Computed values

| crystal | case | method | remark | result |
|---|---|---|---|---|
| Mg on Ga's site near the interface of amorphous SiO2 on amorphous InGaZnO4 (model 2) | d_int = 3.9 Å (in a-InGaZnO4, from interface #1) | HISS | one site in one model; the same calculation in HSE06 missed its lab check | transition level above valence band of amorphous InGaZnO4 (+1/-1) 1.84 eV |
| missing O atom with Se added, near the boundary of amorphous Al2O3 on amorphous InGaZnO4 | d_int = 0.6 Å (in a-Al2O3, from interface #1) | HISS | one site in one model; includes a wider rearrangement of the stack; the same calculation in HSE06 missed its lab check | transition level above valence band of amorphous InGaZnO4 (+2/0) 2.82 eV |